intermetallic TiPd3Zn2 (#123); GAM; net magnetic moment μ: 0.1 μB per atom
zirconium gold aluminum silicide (Zr3AuAl3Si2) (#189); HSE06; elastic constant C33: 208.3 GPa; elastic constant C44: 90.80 GPa; Poisson's ratio from the Hill-averaged bulk and shear moduli: 0.333; longitudinal sound speed in the polycrystalline material: 5.647 km s⁻¹; polycrystalline shear wave velocity: 2.826 km s⁻¹; Debye temperature Θ_D from the average sound velocity: 365.0 K
Sc4In2YLaTe4 (#107); vdW-DF2 (remark: doubtful: the cell and its end members may not have kept one structure); ΔH_mix relative to YInSc2Te2 (P4mm) and LaInSc2Te2 (P4mm): 1.429 meV per atom
V2Ti2C3N (#65); PBEsol (remark: without LO-TO splitting); ω_max(Γ): 758 cm⁻¹